Computed values

formula	space group	system	functional	volume [A^3/atom]
WBi₃	Pnma	-	r2SCAN+rVV10	29.4
VWCu₂	P2₁/m	-	r2SCAN	13.1
SrInRhO₄	Pmn2₁	-	r2SCAN	12.4
HfNbFe₃Cu	R3m	-	r2SCAN	13.9
MnFe2Sb3	P63/mcm	-	r2SCAN	19.4
Bi₂SbSe₅	P2/m	-	r2SCAN+rVV10	28.9
ScReAs₃	P2₁/m	treated as non-magnetic	r2SCAN+rVV10	17.9
Sr₃PtN₂S₂	P4̄m2	-	r2SCAN	21.0
hexagonal tricobalt nitride	-	-	r2SCAN	9.7
Cu₂TaO₃	P2/c	-	r2SCAN	12.0
SrSc₂TiS₆	Pnma	-	r2SCAN	21.6
Ba₂NiSeO₆	R3̄m	-	r2SCAN+U	13.3